Computed values

CuAlS2 [P63mc] by r²SCAN => ρ$_{calc}$ 3.91 g/cc, atomisation energy per atom 4.18 eV per atom; vs expt.: CuAlS2 (chalcopyrite, I-42d): density 3.47 g/cm³
Al$_{2}$VO$_{4}$ [P4$_{1}$22] by r²SCAN => volume per atom 9.5 A^3/atom
LiB$_{6}$ [Fm$\bar{3}$m] by PBE => ρ$_{calc}$ 2.17 g/cc, atomisation energy per atom 5.54 eV per atom
ScCo3C2 [P6/mmm] by r²SCAN => volume per atom 9.5 A^3/atom
NaFeIr$_{2}$O$_{8}$ [P2] by r²SCAN+U => net magnetic moment μ 0.00 μB/atom
NaPd$_{4}$P$_{2}$ [P4/nmm] by r²SCAN+rVV10 => formation energy -0.48 eV per atom
AgMgO$_{2}$ [P4$_{2}$/mmc] by r²SCAN => maximum magnetic moment on an individual atom 0.36 Bohr magnetons, volume magnetization μ$_{0M}$ 0.00 T, energy advantage of parallel spin alignment over the best alternative arrangement -45 meV per magnetic atom
CaNi$_{2}$GaO$_{6}$ [C2] by r²SCAN+rVV10 => computed electronic band gap 0.48 eV
LiPd$_{2}$Tl [I4/mmm] by r²SCAN => ρ$_{calc}$ 10.91 g/cc, atomisation energy per atom 3.38 eV per atom, DOS(E$_{F}$) 0.23 per eV per atom
Tl$_{2}$Te [Immm] by r²SCAN => formation energy -0.28 eV per atom; vs expt.: Tl2Te (C2/c): formation enthalpy -19.2 kcal/mol (298 K)
K$_{2}$MnSe$_{2}$ [Ibam] by HSE06 => maximum magnetic moment on an individual atom 4.34 Bohr magnetons, volume magnetization μ$_{0M}$ 0.00 T, energy advantage of parallel spin alignment over the best alternative arrangement -112 meV per magnetic atom
Ni$_{8}$B [Fm$\bar{3}$m] by r²SCAN => maximum magnetic moment on an individual atom 0.83 Bohr magnetons, volume magnetization μ$_{0M}$ 0.45 T, absolute value of the spin polarization at E$_{F}$ 70 %, energy advantage of parallel spin alignment over the best alternative arrangement 84.4 meV per magnetic atom